Calculated properties

DFT (r2SCAN) run on InGaZnO4 in the amorphous state, O atom (bonded to 3 In and 1 Zn; 3.38 Å from the defect) at an O vacancy (charge 0; the missing O was bonded to 1 In, 2 Ga and 1 Zn; nearest metals Ga at 1.5 Å, Ga at 1.7 Å, Zn at 2.2 Å, In at 2.4 Å and Ga at 3.5 Å) (remark: not checked against measurements; a learned potential made the glass; with the core hole its sign may differ) finished: initial-state ΔBE(O 1s) vs. the O mean in the defect-free film = 0.04 eV, defect-induced initial-state shift in the O 1s binding energy of the same atom = 0.11 eV